First-principles data

- Sr2Ca2Zn3 [R-3m], neutral Ca self-interstitial (Ca_i), 28-atom cell, chemical potentials of the pure elements: GAM (remark: doubtful: it includes the strain energy of another functional's geometry) defect formation energy 0.36 eV
- Nb14WPt [Cmmm], neutral C in an interstitial position (C_i), 32-atom cell, chemical potentials of the pure elements: r2SCAN+D3(BJ) defect formation energy -0.52 eV
- BaAl2Ti2O8 [P-3], neutral Ti-on-Al antisite (Ti_Al), 26-atom cell, chemical potentials of the pure elements: hybrid DFT (HSE06) (remark: doubtful: it includes the strain energy of another functional's geometry) defect formation energy 1.26 eV
- Y6ScAlN8 [P2/m], neutral Sc-on-Y antisite (Sc_Y) (site 4 of 4), 32-atom cell, chemical potentials of the pure elements: r2SCAN+D3(BJ) defect formation energy -0.15 eV
- RuCo2Al3 [P4/mmm], neutral Co-site vacancy (V_Co), 24-atom cell, chemical potentials of the pure elements: DFT-PBEsol defect formation energy 1.47 eV
- InGa6AlN8 [P3m1], neutral N-site vacancy (V_N) (site 3 of 8), 48-atom cell, chemical potentials of the pure elements: r2SCAN+D3(BJ)-ATM defect formation energy 4.21 eV
- GeSi11 [P31m], neutral Ge-on-Si antisite (Ge_Si) (site 4 of 5), 36-atom supercell, Si-rich conditions: LAK (remark: doubtful: it includes the strain energy of another functional's geometry) defect formation energy -0.19 eV
- lithium strontium orthosilicate [I-42m], neutral Si-on-Li antisite (Si_Li), 32-atom cell, chemical potentials of the pure elements: MACE-MPA-0+D3(BJ) (machine-learned potential) defect formation energy 5.22 eV
- In2AlN2As [P3m1], neutral N-site vacancy (V_N) (next to 4 In), 24-atom cell, chemical potentials of the pure elements: hybrid DFT (HSE06) (remark: doubtful: it includes the strain energy of another functional's geometry) defect formation energy 1.39 eV
- TiIrGe [P-6m2], neutral C in an interstitial position (C_i), 36-atom cell, chemical potentials of the pure elements: N12 (remark: doubtful: it includes the strain energy of another functional's geometry) defect formation energy 1.58 eV
- Fe3PtPd2Ni2 [Cm], neutral Ni-site vacancy (V_Ni), 32-atom cell, chemical potentials of the pure elements: SevenNet-0 (machine-learned potential) defect formation energy 1.14 eV
- ScInN2 [P4mm], neutral In vacancy (site 2 of 3), 48-atom cell, from the pure elements: r2SCAN+rVV10 (remark: doubtful: it includes the strain energy of another functional's geometry) defect formation energy 5.16 eV
- Sr4BiBr5 [C2/m], neutral Br-site vacancy (V_Br) (site 2 of 3), 30-atom cell, chemical potentials of the pure elements: DFT-PBEsol defect formation energy 4.18 eV
- Nb3Zn [Pm-3n], neutral Nb-site vacancy (V_Nb), 32-atom supercell, Zn-rich conditions: DFT (r2SCAN) defect formation energy 1.94 eV
- Cd7ZnS7Te [R3m], neutral S interstitial, 48-atom cell, from the pure elements: DFT (r2SCAN) (remark: doubtful: the cell, or its vacuum, may be too small for this result) defect formation energy 0.73 eV
- In8Te3Se4S [P3m1], neutral S-on-Te antisite (S_Te) (site 2 of 3), 48-atom cell, chemical potentials of the pure elements: r2SCAN+rVV10+SOC (remark: doubtful: it includes the strain energy of another functional's geometry) defect formation energy -0.75 eV
- HfTiSnS6 [Cm], neutral F in an interstitial position (F_i), 27-atom cell, chemical potentials of the pure elements: r2SCAN+rVV10+SOC defect formation energy -1.93 eV
- Mg3Y3AuAgCu [P3], neutral B interstitial, 27-atom cell, from the pure elements: DFT (LDA) (remark: doubtful: it includes the strain energy of another functional's geometry) defect formation energy 0.68 eV
- Au3Cu7Ga4 [P-1], neutral Ga-site vacancy (V_Ga) (next to 3 Au and 7 Cu), 28-atom cell, chemical potentials of the pure elements: DFT (r2SCAN) defect formation energy 0.99 eV
- In2SeS, neutral Se-site vacancy (V_Se) in a sheet, 32-atom cell, chemical potentials of the pure elements: DFT-PBEsol defect formation energy 2.11 eV
- NaCaCoH6 [F-43m], neutral Na-site vacancy (V_Na), 36-atom cell, chemical potentials of the pure elements: WC (remark: doubtful: it includes the strain energy of another functional's geometry) defect formation energy 3.49 eV
- Cr3N [P312], neutral He in an interstitial position (He_i), 24-atom supercell, N-rich conditions: DFT (r2SCAN) (remark: doubtful) defect formation energy 3.34 eV
- Zr2Ti5NiSi8 [Pm], neutral Si-site vacancy (V_Si) (site 3 of 8), 32-atom cell, chemical potentials of the pure elements: hybrid DFT (HSE06) (remark: doubtful: it includes the strain energy of another functional's geometry) defect formation energy 1.78 eV
- LaGaOSe2 [Pca2_1], neutral O-site vacancy (V_O), 40-atom cell, chemical potentials of the pure elements: r2SCAN+D3(BJ) defect formation energy 5.91 eV